Computed values

At the PBE+D3(BJ) level, a neutral Sb antisite on the Te site (3-fold site) in Sb2SeTe2 (space group R3m) (supercell of 35 atoms) shows a mean outward NN displacement Δr around the defect of -0.144 angstrom and a greatest distance moved by any host atom of 0.161 angstrom.

At the GGA-PBEsol level, a neutral vacancy on the vanadium sublattice in VPO5 (space group C2/m) (supercell of 28 atoms) (remark: doubtful: the result may have an error that comes from the set-up or the analysis) shows a mean outward NN displacement Δr around the defect of -1.020 angstrom.

At the GGA-PBEsol level, a neutral vacancy on the Sn sublattice (next to 3 Si and 1 Sn) in SiSn (space group R-3m) (supercell of 32 atoms) shows a mean outward NN displacement Δr around the defect of -0.311 angstrom and a greatest distance moved by any host atom of 0.347 angstrom.

At the GGA-PBEsol level, a neutral Co antisite on the Fe site in FeCoB (space group Ima2) (+1.5% biaxial strain in the (001) plane ({100} in the parent tetragonal cell), 24-atom supercell) shows a mean outward NN displacement Δr around the defect of -0.002 angstrom and a greatest distance moved by any host atom of 0.018 angstrom.